Mg2Ni3In3 in P63/mcm, neutral Mg self-interstitial, 32-atom cell, chemical potentials of the pure elements by r²SCAN+rVV10 => defect formation energy 0.00 eV
Ca2Ir3PdGe4 in P-4m2, neutral Ge self-interstitial, 30-atom cell, chemical potentials of the pure elements by r²SCAN+SOC (remark: doubtful: it includes the strain energy of another functional's geometry) => defect formation energy 2.19 eV
SrScSb in I4/mmm, neutral Sb vacancy, 30-atom cell, chemical potentials of the pure elements by r²SCAN => defect formation energy 4.45 eV
AgCu9 in Cmmm, neutral C interstitial, 50-site supercell, μ_Cu at the Cu-rich limit by MACE-MPA-0 (machine-learned potential) => defect formation energy 2.28 eV
RuPtO4 in I41md, neutral Pt vacancy, 24-atom cell, chemical potentials of the pure elements by GGA-PBEsol => defect formation energy 2.45 eV
Ba2YAg3Bi4 in P-4m2, neutral H interstitial, 30-atom cell, chemical potentials of the pure elements by SevenNet-0 (machine-learned potential) (remark: doubtful: it relaxed to a cell whose proportions differ from the given one's by over 8%) => defect formation energy -0.39 eV
PbSn2ZnS4 in Cm, neutral S vacancy (site 4 of 4), 32-atom cell, chemical potentials of the pure elements by GGA-PBEsol => defect formation energy 2.02 eV
TiGe3O8 in P2/m, neutral O self-interstitial, 48-atom cell, chemical potentials of the pure elements by r²SCAN => defect formation energy 2.78 eV
CsRbAuP in P21/m, neutral Rb vacancy, 32-atom cell, chemical potentials of the pure elements by r²SCAN => defect formation energy 1.08 eV
In7P2Sb5 in P1, neutral Sb vacancy (site 4 of 5), 28-atom cell, chemical potentials of the pure elements by r²SCAN => defect formation energy 2.43 eV
Ta2WMoS8 in P3m1, neutral W antisite on the Ta site (site 1 of 2), 48-atom cell, chemical potentials of the pure elements by rev-vdW-DF2 (remark: doubtful: it includes the strain energy of another functional's geometry) => defect formation energy 0.69 eV
HfTi6Sn4 in R-3m, neutral Ti-on-Hf antisite, 44-atom cell, from the pure elements by r²SCAN+SOC (remark: doubtful: it includes the strain energy of another functional's geometry) => defect formation energy 0.43 eV
Pt2Ni3B2 in C2/m, neutral Ni vacancy (4-fold site), 35-atom cell, chemical potentials of the pure elements by r²SCAN+rVV10 (remark: doubtful: it includes the strain energy of another functional's geometry) => defect formation energy 0.92 eV
ZrPS in C2/m, neutral N interstitial, 30-atom cell, chemical potentials of the pure elements by GGA-PBEsol => defect formation energy 0.31 eV
Cs4SSe in R-3m, neutral Se antisite on the S site, 24-atom cell, chemical potentials of the pure elements by SevenNet-l3i5 (machine-learned potential) => defect formation energy -0.19 eV
CuGaSnSe4 in I-4, neutral Se vacancy, 35-atom cell, from the pure elements by GGA-PBEsol => defect formation energy 1.63 eV
WPtAl in I-4m2, neutral Al vacancy (next to 4 Al, 4 Pt and 4 W), 24-atom cell, from the pure elements by r²SCAN => defect formation energy 2.63 eV
TiNbAl2 in P4/mmm, neutral Nb vacancy, 32-atom cell, chemical potentials of the pure elements by r²SCAN => defect formation energy 1.84 eV
Hf4VC5 in R-3m, neutral vanadium antisite on the Hf site (site 2 of 2), 30-atom cell, chemical potentials of the pure elements by MS-PBEl (remark: doubtful: it includes the strain energy of another functional's geometry) => defect formation energy 1.71 eV
Ta3IrRh2 in P4/mmm, neutral Ta vacancy (next to 4 Ir, 4 Rh and 4 Ta), 24-atom cell, chemical potentials of the pure elements by r²SCAN => defect formation energy 2.41 eV
Sc6PtBi2 in P31m, neutral Sc self-interstitial, 27-atom cell, chemical potentials of the pure elements by r²SCAN+SOC (remark: doubtful: it includes the strain energy of another functional's geometry) => defect formation energy 2.53 eV
Ca3Pt2Ni7 in R-3m, neutral Ca vacancy (16-fold site), 36-atom cell, chemical potentials of the pure elements by r²SCAN (remark: doubtful: it includes the strain energy of another functional's geometry) => defect formation energy 2.40 eV
ScPtAg in P4/nmm, neutral Sc-on-Ag antisite, 24-atom cell, from the pure elements by HSE (remark: doubtful: it includes the strain energy of another functional's geometry) => defect formation energy 0.44 eV
Sc3Se in Pnma, neutral Sc self-interstitial, 32-site supercell, μ_Se at the Se-rich limit by r²SCAN+D3(BJ) => defect formation energy 3.86 eV